Computed values

a-InGaZnO (In:Ga:Zn = 2:3:1), O atom (bonded to 2 Ga and 1 Zn at 1.84 to 1.95 Å), sample 3, generated by quenching, no defect introduced
functional: r2SCAN
remark: such values missed their lab check; a learned potential made the glass
electric quadrupole coupling constant C_Q of the O-17 nucleus: 4.87 MHz
quadrupolar asymmetry parameter η_Q: 0.60